Formula; Case; Functional; Remark; Smallest bond length d(O–Y) [Å]; Largest bond length d(O–Y) [Å]; O–C bond length to the adsorbate [Å]
uncovered (111) face of Y2O3 in its bixbyite form; "surface O atom (bonded to 3 Y, and to C of the adsorbate; 0.3 Å below the adsorbate-free surface's top heavy atom) beside intact adsorbed HCOOH, adsorbate coverage of 0.52 per nm²"; r²SCAN+rVV10; at best metastable, as a reacted form is lower; 2.30; 2.42; 1.42